amorphous Ga-Zn oxide (Ga:Zn = 5:1), Ga atom (bonded to 4 O; to 5 O without the defect; 3.87 Å from the defect) at an O vacancy (charge +2; the missing O was bonded to 2 Ga and 1 Zn; nearest metals Ga at 1.8 Å, Zn at 2.4 Å, Ga at 2.5 Å, Ga at 3.2 Å and Ga at 3.5 Å) by r2SCAN meta-GGA (remark: not checked against measurements; a learned potential made the glass; without the cell's charged background, about 0.2 eV higher per unit of positive charge; with the core hole its sign may differ) -> initial-state Ga 1s core-level binding energy shift relative to the Ga average in the defect-free film 0.28 eV, initial-state Ga 1s core-level binding energy shift relative to the same atom in the defect-free structure 0.21 eV
non-crystalline In–Ga–Zn oxide with [In]:[Ga]:[Zn] = 1:4:1, Ga atom (bonded to 5 O; 3.16 Å from the defect) at interstitial H (charge -1; as H on metal; nearest metals Ga at 1.6 Å, Zn at 2.4 Å, Ga at 2.8 Å, Zn at 2.9 Å and Ga at 3.0 Å) by r2SCAN meta-GGA (remark: not checked against measurements; a learned potential made the glass; usually not the lowest form at this charge; without the cell's charged background, about 0.2 eV higher per unit of positive charge; with the core hole its sign may differ) -> initial-state Ga 1s core-level binding energy shift relative to the Ga average in the defect-free film 0.25 eV, initial-state Ga 1s core-level binding energy shift relative to the same atom in the defect-free structure -0.10 eV
amorphous In-Ga oxide (In:Ga = 1:2), Ga atom (bonded to 4 O; 3.79 Å from the defect) at an O vacancy (charge +2; the missing O was bonded to 1 In and 2 Ga; nearest metals Ga at 1.8 Å, In at 2.1 Å, Ga at 2.6 Å, Ga at 3.2 Å and In at 3.3 Å) by r2SCAN meta-GGA (remark: not checked against measurements; a learned potential made the glass; includes a lasting rearrangement of the glass; without the cell's charged background, about 0.2 eV higher per unit of positive charge; with the core hole its sign may differ) -> initial-state Ga 1s core-level binding energy shift relative to the Ga average in the defect-free film 0.06 eV, initial-state Ga 1s core-level binding energy shift relative to the same atom in the defect-free structure 0.19 eV
non-crystalline In–Ga–Zn oxide with [In]:[Ga]:[Zn] = 1:2:1, Ga atom (bonded to 4 O; to 5 O without the defect; 2.38 Å from the defect) at interstitial H (charge +1; as a hydroxyl; nearest metals Ga at 2.3 Å, Ga at 2.4 Å, In at 2.8 Å, Ga at 2.9 Å and In at 3.0 Å) by r2SCAN meta-GGA (remark: not checked against measurements; a learned potential made the glass; includes a lasting rearrangement of the glass; without the cell's charged background, about 0.2 eV higher per unit of positive charge; with the core hole its sign may differ) -> initial-state Ga 1s core-level binding energy shift relative to the Ga average in the defect-free film 0.26 eV, initial-state Ga 1s core-level binding energy shift relative to the same atom in the defect-free structure 0.31 eV
amorphous Ga-Zn-O with Ga:Zn = 1:1, Ga atom (bonded to 4 O; 3.18 Å from the defect) at an O vacancy holding one H (charge -1; as H on metal; the missing O was bonded to 2 Ga and 1 Zn; nearest metals Ga at 1.4 Å, Ga at 2.0 Å, Zn at 2.0 Å, Ga at 3.3 Å and Ga at 3.5 Å) by r2SCAN meta-GGA (remark: not checked against measurements; a learned potential made the glass; metals trap two of the electrons; includes a lasting rearrangement of the glass; without the cell's charged background, about 0.2 eV higher per unit of positive charge; with the core hole its sign may differ) -> initial-state Ga 1s core-level binding energy shift relative to the Ga average in the defect-free film 0.10 eV, initial-state Ga 1s core-level binding energy shift relative to the same atom in the defect-free structure 0.11 eV